## HfGe2TiO8 (space group C2/m)
DFT-PBEsol results
remark: without LO-TO splitting
top optical phonon: 798 cm⁻¹

## SnHfZr2Te8 (space group P2/m)
MACE-MPA-0 (machine-learned potential) results
lowest optical phonon at the zone centre (negative if imaginary): 25.92 cm⁻¹

## Ge2ZrSnO6 (space group P4/mmm)
MACE-MPA-0 (machine-learned potential) results
lowest optical phonon at the zone centre (negative if imaginary): -261.2 cm⁻¹

## MgGeN2 (space group R-3m)
revTPSS results
volume: 14 Å³ per atom